We ran r2SCAN+rVV10 on InSb(110) on top of TlBr(110) and found that its interface separation energy is 0.32 J/m², its minimum interfacial distance is 2.77 angstrom and its interface dipole (ID) is 0.37 eV.
We ran r2SCAN+rVV10 on Pnnm FeAs2(010) on P63/m Si3N4(10-10) and found that its interface separation energy is 1.20 J/m², its minimum interfacial distance is 1.89 angstrom and its interface dipole (ID) is -1.47 eV.